{"formula": "Cs2Na2ZrTe4", "sg": "C222", "xc": "DFT (r2SCAN)", "r2SCAN gap without the coupling [eV]": 2.08}
{"formula": "CuSbTe3", "sg": "P21/m", "xc": "r2SCAN+rVV10", "permittivity at 633 nm (ε1)": 6.1, "permittivity at 633 nm (ε2)": 22}
{"formula": "C14H18ClNO3", "sg": "P-1", "xc": "r2SCAN+rVV10", "calculated least direct gap [eV]": 2.65}
{"formula": "Co6Zr2C", "sg": "Fm-3m", "xc": "r2SCAN + SOC", "orbital moments (spins along a, Zr) [μB]": -0.003, "orbital moments (spins along a, Co) [μB]": 0.012}
{"formula": "IrPdNa2F8", "sg": "P-1", "xc": "hybrid DFT (HSE06)", "calculated least direct gap [eV]": 2.27}
{"formula": "Al9Pd2Y", "sg": "I41/amd", "xc": "DFT (r2SCAN)", "states at the Fermi level per eV per atom of its element (Y 4d)": 0.74, "states at the Fermi level per eV per atom of its element (Pd 4d)": 0.16, "states at the Fermi level per eV per atom of its element (Al 3p)": 0.22}
{"formula": "Mn3SnP4O16", "sg": "Pm", "xc": "r2SCAN+U", "volume [Å³/atom]": 12.0}
{"formula": "Al7Ni2La3", "sg": "R-3m", "xc": "DFT (r2SCAN)", "elastic constant (C11) [GPa]": 148, "elastic constant (C12) [GPa]": 42.3, "elastic constant (C13) [GPa]": 55.6, "elastic constant (C33) [GPa]": 151, "elastic constant (C44) [GPa]": 59.6, "elastic constant (C14) [GPa]": -6.9}
{"formula": "C4H10ClNO", "sg": "P-1", "xc": "r2SCAN+rVV10", "energy above hull [meV/atom]": 217, "cohesive energy [eV/atom]": 4.01, "density [g/cm³]": 1.38}
{"formula": "PdCa2Ge", "sg": "Amm2", "xc": "DFT (r2SCAN)", "elastic constant (C44) [GPa]": 25.9, "elastic constant (C55) [GPa]": 19.2, "elastic constant (C66) [GPa]": 11.9}
{"formula": "Zr5Sn2C3", "sg": "R-3m", "xc": "DFT (r2SCAN)", "mean Bader basin volume (Zr) [Å³]": 13.6, "mean Bader basin volume (Sn) [Å³]": 29.0, "mean Bader basin volume (C) [Å³]": 14.9}
{"formula": "FrLiN2H4", "sg": "P6222", "xc": "DFT (r2SCAN)", "electrons per atom (filled shells, N 2p)": 4.5, "band centre from the valence band top (filled shells, N 2p) [eV]": -2.54, "electrons per atom (filled shells, H 1s)": 0.5, "band centre from the valence band top (filled shells, H 1s) [eV]": -5.71}
{"formula": "SnLiRbSb2", "sg": "I-4m2", "xc": "r2SCAN+rVV10", "mean Bader charge (Rb) [e]": 0.77, "mean Bader charge (Li) [e]": 0.87, "mean Bader charge (Sn) [e]": 0.16, "mean Bader charge (Sb) [e]": -0.90}
{"formula": "Au3Pt5", "sg": "Cmmm", "xc": "DFT (r2SCAN)", "energy of formation [eV/atom]": 0.07}
{"formula": "PtCoLa4", "sg": "C2/c", "xc": "DFT (r2SCAN)", "net moment [μB/atom]": 0.00}
{"formula": "CaI2·6H2O", "sg": "P321", "xc": "r2SCAN+rVV10", "energy above hull [meV/atom]": 0.0, "cohesive energy [eV/atom]": 3.61, "density [g/cm³]": 2.68, "formation energy with spin-orbit coupling [eV/atom]": -1.211, "lab value": "density = 2.55 g/cm³ (298 K)"}
{"formula": "Ga3Bi5Cl12", "sg": "R-3c", "xc": "r2SCAN+rVV10", "electrons per atom (filled shells, Ga 4p)": 1.5, "electrons per atom (filled shells, Cl 3p)": 5.4, "band centre from the valence band top (filled shells, Cl 3p) [eV]": -2.43}
{"formula": "Ca2Cu(AsO4)2·2H2O", "sg": "P21/c", "xc": "r2SCAN+U", "site moments (Cu) [μB]": 0.75}
{"formula": "Al3GaIr4", "sg": "P4/mmm", "xc": "DFT (r2SCAN)", "interband ε2 (0.5 eV)": 19, "interband ε2 (0.75 eV)": 29, "interband ε2 (1 eV)": 28, "interband ε2 (1.25 eV)": 23, "interband ε2 (1.5 eV)": 20, "interband ε2 (2 eV)": 15}
{"formula": "C6H12N5NaO5", "sg": "P-1", "xc": "r2SCAN+rVV10", "shear modulus [GPa]": 7.3, "Young's modulus [GPa]": 19.8, "Poisson ratio": 0.35, "density [g/cm³]": 1.61, "hydrostatic bulk modulus [GPa]": 18.5, "universal anisotropy index": 8.7}
{"formula": "PaCa2Cs3Te6", "sg": "C2/m", "xc": "hybrid DFT (HSE06)", "calculated least direct gap [eV]": 2.41, "calculated band gap with spin-orbit coupling [eV]": 2.02, "calculated least direct gap with spin-orbit coupling [eV]": 2.09}
{"formula": "Rh3Sb2Te2", "sg": "P21/c", "xc": "DFT (r2SCAN)", "mean Bader basin volume (Rh) [Å³]": 18.2, "mean Bader basin volume (Sb) [Å³]": 23.2, "mean Bader basin volume (Te) [Å³]": 25.3}
{"formula": "HgBa2O2Br2", "sg": "C2/m", "xc": "r2SCAN+rVV10", "mean electron mass [m_e]": 0.57}
{"formula": "Ga4PtSr2Ge3", "sg": "P-4m2", "xc": "DFT (r2SCAN)", "states at Fermi level with spin-orbit coupling [per eV per atom]": 0.26}
{"formula": "K2AgIn3Se6", "sg": "C2/c", "xc": "r2SCAN+rVV10", "nearest neighbours (In–Se) [Å]": 2.57, "nearest neighbours (Ag–Se) [Å]": 2.64, "nearest neighbours (K–Se) [Å]": 3.29}
{"formula": "BeSiAsP", "sg": "Cc", "xc": "hybrid DFT (HSE06)", "calculated band gap [eV]": 1.71}
{"formula": "Au3Ba4Ge", "sg": "Pmm2", "xc": "DFT (r2SCAN)", "interband ε2 (0.5 eV)": 43, "interband ε2 (0.75 eV)": 28, "interband ε2 (1 eV)": 20, "interband ε2 (1.25 eV)": 16, "interband ε2 (1.5 eV)": 16, "interband ε2 (2 eV)": 10}
{"formula": "In3ZnY2", "sg": "Fmmm", "xc": "DFT (r2SCAN)", "electrons per atom (filled shells, Y 4d)": 2.3, "band centre from the Fermi level (filled shells, Y 4d) [eV]": -1.93, "electrons per atom (filled shells, Zn 3d)": 9.9, "band centre from the Fermi level (filled shells, Zn 3d) [eV]": -7.60, "electrons per atom (filled shells, In 5s)": 1.1, "band centre from the Fermi level (filled shells, In 5s) [eV]": -6.31}
{"formula": "UCr2Rb2Te6", "sg": "C2/m", "xc": "r2SCAN+rVV10", "energy of formation [eV/atom]": -0.85}
{"formula": "Al6PdRh5", "sg": "Immm", "xc": "DFT (r2SCAN)", "mean Bader charge (Rh) [e]": -2.13, "mean Bader charge (Pd) [e]": -1.67, "mean Bader charge (Al) [e]": 2.05}
{"formula": "Co3CrP4O16", "sg": "Pm", "xc": "hybrid DFT (HSE06)", "calculated band gap [eV]": 2.38}
{"formula": "Al4Ga3AgCa2", "sg": "P-4m2", "xc": "DFT (r2SCAN)", "absorption of a small sphere in water (400 to 700 nm) [μm²/μm³]": 9.4, "absorption of a small sphere in water (700 to 1350 nm) [μm²/μm³]": 5.7}